First-principles data

| crystal | system | functional | remark | C_Q (e²qQ/h) of ¹⁷O [MHz] | quadrupolar asymmetry |
|---|---|---|---|---|---|
| amorphous In-Ga-Zn oxide (In:Ga:Zn = 1:2:1) | O atom (neighbours Ga at 1.86 Å (which has 4 O), Zn at 1.96 Å (4 O), Ga at 2.02 Å (5 O), In at 2.46 Å (5 O); 2.75 Å from the defect) at an O vacancy holding one H (charge -1; as H on metal; the missing O was bonded to 1 In and 2 Ga; nearest metals Ga at 1.9 Å, In at 2.0 Å, Ga at 2.5 Å, Zn at 2.7 Å and In at 3.1 Å) | HSE06 on r²SCAN geometries | such values missed their lab check; a learned potential made the glass; metals trap two of the electrons, and in HSE06 such forms are almost never as stable as charge +1; includes a lasting rearrangement of the glass | 2.55 | 0.68 |